First-principles data

Crystal; Symmetry; System; Functional; Result; experimental value
Mg35Mn4GeO40; C2/m; -; r2SCAN+U; "electron mass in the lightest direction 19.55 mₑ; electrons' distance to the next band at their edge 0.08 eV; electrons' least distance to the next band, among the states near their edge 0.00 eV; distance from the electrons' edge to the other spin's 0.00 eV; hole mass in the lightest direction 30.59 mₑ; holes' distance to the next band at their edge 0.02 eV"; -
rhombohedral SrY2Te4; R-3m; -; r2SCAN+rVV10; "density 5.22 g/cm³; energy above competing phases 65 meV/atom; cohesive energy 4.67 eV/atom"; -
RuNbO4; I41md; -; r²SCAN; "density 6.39 g/cm³; cohesive energy 6.13 eV/atom; states at Fermi level 0.109 per eV per atom"; -
hexagonal Hf2V3Re(10-12) surface; P63/mmc; -; r²SCAN; surface energy 2.82 J/m2; -
tetragonal La2CdSe4; I-42d; -; r2SCAN+rVV10; "density 6.42 g/cm³; energy above competing phases 74 meV/atom; cohesive energy 4.76 eV/atom"; La2CdSe4 (Th3P4 type, I-43d): density 6.5 g/cm³
LaOsSiH2; P63/mmc; (0001) surface; GGA-PBEsol; surface energy 1.31 J/m2; -
tetragonal ZnGaAlSiAs4; P-421m; -; HSE; energy of formation -0.40 eV/atom; -
triclinic Lu8Si8O27; P1; -; HSE; computed band gap 4.30 eV; -